Calculated properties

Compound & Space group & Case & Functional & Remark & Result \\
\hline
SiH$_3$N(CH$_3$)$_2$* → SiH$_2$N(CH$_3$)$_2$* + H* on Br-precovered, Si-terminated TaSi$_2$(10$\bar{1}$2) (7.9 Br/nm²) & - & 1.53 nm² surface supercell & rev-vdW-DF2 & the layer has a lower arrangement that the search missed; the surface itself rearranges; the layer rearranges into a higher form than its reference, and a lower one may exist; may include a further rebuilding of the surface & length of the breaking Si-H bond in the transition state 2.28 Å; rigid-slab imaginary frequency at the first-order saddle point, given as a positive number 386 cm⁻¹; total net Bader charge of the adsorbed species in the TS geometry -0.48 e; ZPE correction to E$_a$,fwd -0.07 eV \\
the gas-phase protolysis In(CH3)3 + HBr → In(CH3)2Br + CH4 & - & - & r2SCAN-D4//ωB97X-D3(BJ) & - & 298 K reaction enthalpy -186.5 kJ mol⁻¹ \\
splitting of chemisorbed AlH$_3$ into adsorbed AlH$_2$ and a hydrogen adatom on Al-terminated Ni$_2$Al$_3$(10$\bar{1}$1) & - & - & harmonic transition-state theory on RPBE//rev-vdW-DF2 & - & 200 °C forward rate constant, log10(k/s⁻¹) 10.6; 300 °C forward rate constant, log10(k/s⁻¹) 11.2; 400 °C forward rate constant, log10(k/s⁻¹) 11.7; log10 k$_b$ (s⁻¹ per site, unit coverages) at 300 °C 10.3; log10 γ at 300 °C, γ = reaction probability per gas-surface collision 0.0 \\
γ-polytype InSe (R3m) where Cl occupies 3.12% of the Se sites, dopant density 5.3 × 10²⁰ cm⁻³ & - & layered bulk, periodic neutral impurities, site with 3 In neighbors in the layer's upper half (z), cell held at the host r2SCAN+rVV10 lattice, SOC neglected & HSE06 on r2SCAN+rVV10 geometries & this method missed its lab check & m$_{opt}$,∥c (undoped host, RBA, matched electron concentration) 0.320 mₑ; optical mass tensor component normal to c for undoped host bands rigidly filled to the same electron density 0.336 mₑ \\
clean rutile SnO$_2$(110) surface & - & etch step *OH + *OH → *O + H2O(g) (H2O forming from OH and a neighbouring OH; once the site has reacted with 2 HF), 1.29 nm² supercell & rev-vdW-DF2//r2SCAN+rVV10 & not checked against measurements; a better way to the gas may need less; sensitive to the slab's thickness; the initial surface may have a lower form & overall activation energy (maximum energy rise from any state to any later state, desorption included) 3.30 eV \\
Si$_{0.5}$Ge$_{0.5}$(100) with Si–Ge dimers carrying OH on the Si and H on the Ge, the Si end alternating from side to side along the row & - & recoil ejection of Si(OH) from the surface, kick along the outward normal to the group Si(OH) as a whole, which has 2 Si-Ge and 1 Si-Si bonds to the surface and whose Si lies 2.13 Å below the highest atom, 1.22 nm² cell at 0 K, one trajectory after a recoil of 8.098 eV & r2SCAN molecular dynamics & - & sum of the sphere-projected local magnetic moments on the Si(OH) at 103.3 fs 0.20 μB; sum of the sphere-projected local magnetic moments on the Si(OH) at 128.52 fs 0.19 μB \\
hexagonal S1 Zn1 & No. 186 & wurtzite-type, stretched along [2$\bar{1}$$\bar{1}$0] with transverse and shear stresses relaxed to zero & r2SCAN & - & d$_{min}$(Zn–S) at peak stress (neighbor pairs of the unstrained lattice) 2.3 Å; largest separation of initially neighbouring zinc and sulfur atoms at the highest stress reached 2.58 Å \\
cubic Ni1 Si2 & No. 225 & vacancy-mediated Be diffusion, replacing silicon, with a silicon-site vacancy as its partner & r2SCAN & this method missed its lab check; an upper bound & extrinsic diffusion activation energy (fixed vacancy concentration) 1.68 eV \\
Al1 Sb1 & - & Br replacing Sb ($\mathrm{Br_{Sb}}$) & DD-RSH-CAM & spin-orbit coupling matters here, and is left out & (2+/0) charge transition level above the VBM 0.91 eV; (2+/0) charge transition level below the CBM 0.88 eV \\
Si(110) surface with each topmost Si atom bonded to one H atom & - & etch step (*Si)(*SiH)2SiH + H2O2(g) → (*Si)(*SiH)2Si(OH) + H2O(g) (H2O2 replacing H), 1.25 nm² supercell & r2SCAN+rVV10 & its k-points omit Γ, so the gap may be too wide & E$_{HOMO}$ (slab, before reaction, vs. vacuum) -5.31 eV; pre-reaction lowest unoccupied energy level of the slab with respect to vacuum -3.23 eV; slab HOMO energy vs. vacuum after reaction, with any gas-phase product removed -5.38 eV; slab LUMO energy vs. vacuum after reaction, with any gas-phase product removed -3.31 eV \\
GaP & F-43m & recoiling Ga atom, bonded to 4 P, 144-atom cell at 0 K, kicked along [0.34 0.92 -1], 49° from pointing at a bonded neighbour, on a line that passes 1.0 Å from the Ga atom 3.7 Å ahead, one trajectory after a recoil of 11.9 eV & PBEsol on r2SCAN geometries & not checked against measurements & maximum potential energy along the trajectory relative to the perfect crystal 8.41 eV \\
wurtzite GaN & P63mc & Cd on Ga's site next to Mn on Ga's site, charge -1, spin 2, about Cs symmetry, nucleus: N with 1 Mn at 1.87 Å, 2 Ga at 1.90 Å and 1 Cd at 2.22 Å, 1.87 Å from the atom with the most spin & r2SCAN on HSE06 geometries & the sign means little, as η is near 1 & C$_Q$(¹⁴N) 1.15 MHz \\
monoclinic HfO$_2$ & No. 14 & pair made of Al replacing Hf and Ta replacing Hf ($\mathrm{Al_{Hf}}$–$\mathrm{Ta_{Hf}}$), charge +1, spin 1/2, about C1 symmetry, nucleus: Al with 6 O at 1.84 to 2.10 Å, part of the defect, 2.08 Å from the atom with the most spin & HSE06 & a lower, rearranged state exists; the isotropic part lacks core polarization & principal ²⁷Al hyperfine coupling of smallest magnitude -14.5 MHz; intermediate-magnitude principal component of A(²⁷Al) -17.1 MHz; largest-magnitude principal component of A(²⁷Al) -17.2 MHz \\
polar orthorhombic (Pca21) HfO2 with Sc on 6.25% of the cation sites and W on 3.12% of the cation sites & - & stress-free, one quasi-random Hf29Sc2WO64 cell, uniform polarization reversal with the polar and spacer layers swapping roles & r2SCAN+rVV10 & another path to the same state is lower & V‡ per cation site 35.02 Å³; calculated energy gap (at the transition state) 3.32 eV \\
NiSi & Pnma & randomly placed Sb atoms on Si sites, 3.1 per 100 lattice sites, or 6% of the Si sites, atoms at rest, averaged over directions & PBEsol + Kubo-Greenwood & over 15% unsure, as the sampled cells differ; the extrapolation to zero broadening is over 20% unsure & ρ$_{res}$ 7.5 μΩ cm; ρ$_{res}$/c (c = defect concentration) 2.4 μΩ cm per % of sites \\
the reaction Al(N(CH3)2)(Cp)* → Al(Cp)* + N(CH3)2* on Al/Cu-terminated η2-CuAl(001) (axes b < c < a) & - & - & optB88-vdW//rev-vdW-DF2 & this method puts whole depositions too far uphill & ΔE$_r$ (each adsorbed species calculated separately) 0.59 eV \\
clean (100)-oriented TiN surface & - & surface Ti atom (bonded to 5 N, and to Cl of the adsorbate; 0.1 Å below the adsorbate-free surface's top heavy atom; one of 2 alike) beside reacted SiMe2Cl2 (split into C2H6ClSi (on Ti) and Cl (on Ti)), adsorbate coverage of 0.86 per nm² & r2SCAN on r2SCAN+rVV10 geometries & other products may be lower & Bader atomic charge q(Ti) in the electronic ground state 1.87 e; Bader charge on core-ionised Ti, counting the hole's positive charge 1.49 e; max–min spread in initial-state Ti 2p3/2 chemical shifts among like atoms 0.28 eV \\
β-Si3N4(0001) with 6.0 NH2 and 6.0 NH per nm² & - & reaction N-H* + Al(NMe2)3 → N-Al(NMe2)2* + HNMe2 (first ligand exchange), 1.50 nm² cell & rev-vdW-DF2//r2SCAN+rVV10 & r2SCAN+rVV10 missed its lab check on barriers; the path ends above the lowest product, and the step's own rise may be far lower & overall activation energy (maximum energy increase from any state to any later state, including desorption) 1.44 eV \\
SH/H-terminated Ge(100)-(2×1) (one of each per dimer, all SH on the same side of the dimer row) & - & band of the S-H stretch of weakly hydrogen-bonded SH bonded to Ge (the higher in wavenumber of 2 such; one mode per cell) at the reacting site after the step S-H* + Hf(NMe2)4 → S-Hf(NMe2)3* + HNMe2, 1.3 nm² supercell & PBEsol & the product may have lower forms & ⟨d⟩ of the stretching bonds 1.367 Å \\
monoclinic Ga1 In1 O4 Zn1 & No. 10 & pair made of Sn replacing Ga and a Zn-on-Ga antisite ($\mathrm{Sn_{Ga}}$–$\mathrm{Zn_{Ga}}$), ordered cation arrangement, net magnetization 1 μB (q = +1), 0 μB (q = 0) & DD-r2SCAN & - & configuration-coordinate difference ΔQ between the q = +1 and q = 0 equilibrium geometries 3.32 amu^½ Å; maximum atomic displacement between charge states +1 and 0 0.19 Å \\
dissociation of adsorbed Ir(hfac)(CO)$_2$ into adsorbed Ir(hfac)(CO) and adsorbed CO on Ir(211) carrying 5.5 preadsorbed H atoms per nm² & - & 1.82 nm² cell, hfac: hexafluoroacetylacetonate & harmonic transition-state theory on rev-vdW-DF2 & this method missed its lab check on clean surfaces' barriers; may be too fast, as any rise to the separated fragments isn't counted & 200 °C forward rate constant, log10(k/s⁻¹) 12.4; 300 °C forward rate constant, log10(k/s⁻¹) 12.5; 400 °C forward rate constant, log10(k/s⁻¹) 12.5; log10 of the unblocked reaction probability per gas-surface encounter at 300 °C (no blocking by the layer) 0.0 \\
alpha-quartz SiO2 & P3221 & C on O's site next to interstitial Cu, in its lowest form at each charge & r2SCAN & the supercell may bias an open shell's anisotropy; not checked against measurements & rate of change of formation energy with (001) in-plane biaxial tensile strain at charge 0 -116 meV/%; strain sensitivity of the defect formation energy under [100] uniaxial tensile stress, signed minimum over orientations (q = 0) -67 meV/%; highest slope of formation energy vs. tensile strain among defect orientations, uniaxial stress along [100], charge 0 -39 meV/% \\
hexagonal B2 Nb1 & No. 191 & Rh replacing Nb ($\mathrm{Rh_{Nb}}$) & RPBE on r2SCAN geometries & not checked against measurements & Rh impurity formation energy, referenced to bulk Rh and bulk Nb 2.28 eV \\
interstitial H near the interface of SiO2 on 4H-SiC(11-20) & - & 0.1 Å into the amorphous SiO2 from interface 1, bonded to 1 C at charge +1, bonded to 2 Si at charge -1 & TASK & one site in one model; its depth differs with its charge; the same calculation in HSE06 missed its lab check & E(0/-1) − E$_V$ in terms of the 4H-SiC valence band edge 2.14 eV \\